Computed values

1. NO on Ni-terminated delta-Ni2Si(100), cell setting b < a < c, simulation cell of 1.05 nm² in the surface plane: optB88-vdW//rev-vdW-DF2 (remark: not checked against measurements) average adsorption energy per adsorbate at a coverage of 1.0 nm⁻² (negative if bound) -2.08 eV, average adsorption energy per adsorbate at a coverage of 3.8 nm⁻² (negative if bound) -2.12 eV, average adsorption energy per adsorbate at a coverage of 4.8 nm⁻² (negative if bound) -2.03 eV, average adsorption energy per adsorbate at a coverage of 5.7 nm⁻² (negative if bound) -1.94 eV, average adsorption energy per adsorbate at a coverage of 7.6 nm⁻² (negative if bound) -1.84 eV, average adsorption energy per adsorbate at a coverage of 9.6 nm⁻² (negative if bound) -1.71 eV
2. adsorbed PF3 on the Ni/Si-terminated (111) surface of NiSi, simulation cell of 1.16 nm² in the surface plane: r²SCAN+rVV10//rev-vdW-DF2 (remark: not checked against measurements; the surface itself rearranges; at best metastable in rev-vdW-DF2; a forced packing, past saturation) average adsorption energy per adsorbate at a coverage of 6.0 nm⁻² (negative if bound) -0.57 eV
3. adsorbed AlCl on the Al/Ir-terminated (110) surface of IrAl, simulation cell of 1.02 nm² in the surface plane: optB88-vdW//rev-vdW-DF2 (remark: not checked against measurements) average adsorption energy per adsorbate at a coverage of 7.8 nm⁻² (negative if bound) -2.95 eV, average adsorption energy per adsorbate at a coverage of 8.8 nm⁻² (negative if bound) -2.83 eV
4. surface-bound AlCl on the (111) facet of rhodium, simulation cell of 1.01 nm² in the surface plane: rev-vdW-DF2 (remark: not checked against measurements; lies above a mixture of thinner and denser layers in rev-vdW-DF2) average adsorption energy per adsorbate at a coverage of 3.0 nm⁻² (negative if bound) -3.41 eV, average adsorption energy per adsorbate at a coverage of 4.0 nm⁻² (negative if bound) -3.44 eV, average adsorption energy per adsorbate at a coverage of 5.0 nm⁻² (negative if bound) -3.44 eV, average adsorption energy per adsorbate at a coverage of 7.0 nm⁻² (negative if bound) -3.56 eV
5. cod adlayer on Cu(111), 1.41 nm² cell, cod: 1,5-cyclooctadiene: optB88-vdW//rev-vdW-DF2 (remark: not checked against measurements) average adsorption energy per adsorbate at a coverage of 0.7 nm⁻² (negative if bound) -0.87 eV
6. surface-bound CO on the (0001) facet of cobalt, simulation cell of 0.85 nm² in the surface plane: RPBE//rev-vdW-DF2 (remark: not checked against measurements; a forced packing, past saturation) average adsorption energy per adsorbate at a coverage of 15.3 nm⁻² (negative if bound) -0.54 eV
7. surface-bound C6H6 on the (10-11) facet of ruthenium, simulation cell of 0.93 nm² in the surface plane: optB88-vdW//rev-vdW-DF2 (remark: not checked against measurements) average adsorption energy per adsorbate at a coverage of 1.1 nm⁻² (negative if bound) -2.39 eV, average adsorption energy per adsorbate at a coverage of 2.2 nm⁻² (negative if bound) -2.11 eV, average adsorption energy per adsorbate at a coverage of 3.2 nm⁻² (negative if bound) -1.65 eV
8. an adlayer of CO on Mo(321), 1.11 nm² cell: rev-vdW-DF2 average adsorption energy per adsorbate at a coverage of 16.2 nm⁻² (negative if bound) -1.56 eV
9. an adlayer of C6H6 on Si-terminated C49-TiSi2(021) (axes a < c < b), 1.9 nm² cell: optB88-vdW//rev-vdW-DF2 (remark: not checked against measurements) average adsorption energy per adsorbate at a coverage of 0.5 nm⁻² (negative if bound) -0.59 eV, average adsorption energy per adsorbate at a coverage of 1.1 nm⁻² (negative if bound) -0.59 eV, average adsorption energy per adsorbate at a coverage of 1.6 nm⁻² (negative if bound) -0.61 eV, average adsorption energy per adsorbate at a coverage of 2.1 nm⁻² (negative if bound) -0.60 eV
10. PF3 adlayer on Al-terminated NiAl(100), simulation cell of 1.0 nm² in the surface plane: optB88-vdW//rev-vdW-DF2 (remark: not checked against measurements) average adsorption energy per adsorbate at a coverage of 1.0 nm⁻² (negative if bound) -2.42 eV, average adsorption energy per adsorbate at a coverage of 2.0 nm⁻² (negative if bound) -2.36 eV, average adsorption energy per adsorbate at a coverage of 3.0 nm⁻² (negative if bound) -2.30 eV
11. adlayer of tmeda on Si-terminated NiSi2(111), 1.15 nm² cell, tmeda: tetramethylethylenediamine: RPBE//rev-vdW-DF2 (remark: not checked against measurements) average adsorption energy per adsorbate at a coverage of 0.9 nm⁻² (negative if bound) 0.17 eV, average adsorption energy per adsorbate at a coverage of 2.6 nm⁻² (negative if bound) 0.19 eV
12. NH3 adlayer on the Si-terminated TiSi(210) surface (b < c < a), simulation cell of 0.97 nm² in the surface plane: rev-vdW-DF2 (remark: not checked against measurements) average adsorption energy per adsorbate at a coverage of 1.0 nm⁻² (negative if bound) -1.20 eV, average adsorption energy per adsorbate at a coverage of 2.1 nm⁻² (negative if bound) -1.13 eV, average adsorption energy per adsorbate at a coverage of 3.1 nm⁻² (negative if bound) -1.06 eV, average adsorption energy per adsorbate at a coverage of 4.1 nm⁻² (negative if bound) -1.01 eV, average adsorption energy per adsorbate at a coverage of 5.1 nm⁻² (negative if bound) -0.83 eV, average adsorption energy per adsorbate at a coverage of 6.2 nm⁻² (negative if bound) -0.71 eV
13. an adlayer of tmeda on Si-terminated CoSi2(111), 1.49 nm² cell, tmeda: tetramethylethylenediamine: RPBE//rev-vdW-DF2 (remark: not checked against measurements; lies above a mixture of thinner and denser layers in rev-vdW-DF2) average adsorption energy per adsorbate at a coverage of 2.0 nm⁻² (negative if bound) 0.01 eV
14. an adlayer of PF3 on Ru/Si-terminated CsCl-type RuSi(110), 0.97 nm² cell: RPBE//rev-vdW-DF2 (remark: not checked against measurements) average adsorption energy per adsorbate at a coverage of 1.0 nm⁻² (negative if bound) -0.98 eV, average adsorption energy per adsorbate at a coverage of 2.1 nm⁻² (negative if bound) -0.94 eV, average adsorption energy per adsorbate at a coverage of 3.1 nm⁻² (negative if bound) -0.91 eV, average adsorption energy per adsorbate at a coverage of 4.1 nm⁻² (negative if bound) -0.84 eV, average adsorption energy per adsorbate at a coverage of 5.1 nm⁻² (negative if bound) -0.41 eV, average adsorption energy per adsorbate at a coverage of 6.2 nm⁻² (negative if bound) 0.07 eV
15. an adlayer of NO on Ir(111), 1.03 nm² cell: RPBE//rev-vdW-DF2 (remark: lies above a mixture of thinner and denser layers in rev-vdW-DF2) average adsorption energy per adsorbate at a coverage of 12.6 nm⁻² (negative if bound) -1.14 eV, average adsorption energy per adsorbate at a coverage of 13.6 nm⁻² (negative if bound) -1.00 eV
16. N(CH3)3 adlayer on Al-terminated RuAl(100), simulation cell of 1.07 nm² in the surface plane: rev-vdW-DF2 (remark: not checked against measurements) average adsorption energy per adsorbate at a coverage of 0.9 nm⁻² (negative if bound) -0.99 eV, average adsorption energy per adsorbate at a coverage of 1.9 nm⁻² (negative if bound) -0.94 eV, average adsorption energy per adsorbate at a coverage of 2.8 nm⁻² (negative if bound) -0.90 eV
17. an adlayer of CO on Si-terminated MnP-type RhSi(011) (axes b < a < c), 1.58 nm² cell: rev-vdW-DF2 (remark: not checked against measurements; at best metastable in rev-vdW-DF2) average adsorption energy per adsorbate at a coverage of 12.6 nm⁻² (negative if bound) -0.71 eV
18. an adlayer of N(CH3)3 on Al/Sc-terminated Al3Sc(111), 1.16 nm² cell: RPBE//rev-vdW-DF2 (remark: not checked against measurements) average adsorption energy per adsorbate at a coverage of 0.9 nm⁻² (negative if bound) -0.22 eV, average adsorption energy per adsorbate at a coverage of 1.7 nm⁻² (negative if bound) -0.09 eV, average adsorption energy per adsorbate at a coverage of 2.6 nm⁻² (negative if bound) 0.03 eV, average adsorption energy per adsorbate at a coverage of 3.4 nm⁻² (negative if bound) 0.15 eV
19. C6H6 adlayer on Al-terminated Al3Ti(110), simulation cell of 1.87 nm² in the surface plane: r²SCAN+rVV10//rev-vdW-DF2 (remark: not checked against measurements) average adsorption energy per adsorbate at a coverage of 0.5 nm⁻² (negative if bound) -0.52 eV, average adsorption energy per adsorbate at a coverage of 1.1 nm⁻² (negative if bound) -0.51 eV, average adsorption energy per adsorbate at a coverage of 1.6 nm⁻² (negative if bound) -0.51 eV, average adsorption energy per adsorbate at a coverage of 2.1 nm⁻² (negative if bound) -0.50 eV
20. an adlayer of cod on Si-terminated PtSi(011) (axes b < a < c), 1.58 nm² cell, cod: 1,5-cyclooctadiene: rev-vdW-DF2 (remark: not checked against measurements; a forced packing, past saturation) average adsorption energy per adsorbate at a coverage of 3.8 nm⁻² (negative if bound) -1.05 eV
21. an adlayer of NO on Co/Si-terminated CoSi(100), 1.17 nm² cell: r²SCAN+rVV10//rev-vdW-DF2 (remark: not checked against measurements; lies above a mixture of thinner and denser layers in rev-vdW-DF2; the energy of spin polarization is rev-vdW-DF2's; the slab's lower magnetic state isn't used) average adsorption energy per adsorbate at a coverage of 11.1 nm⁻² (negative if bound) -1.61 eV
22. adlayer of tmeda on Ni(111), 1.32 nm² cell, tmeda: tetramethylethylenediamine: r²SCAN+rVV10//rev-vdW-DF2 (remark: not checked against measurements) average adsorption energy per adsorbate at a coverage of 0.8 nm⁻² (negative if bound) -2.05 eV, average adsorption energy per adsorbate at a coverage of 1.5 nm⁻² (negative if bound) -1.75 eV, average adsorption energy per adsorbate at a coverage of 2.3 nm⁻² (negative if bound) -1.40 eV, average adsorption energy per adsorbate at a coverage of 3.0 nm⁻² (negative if bound) -1.20 eV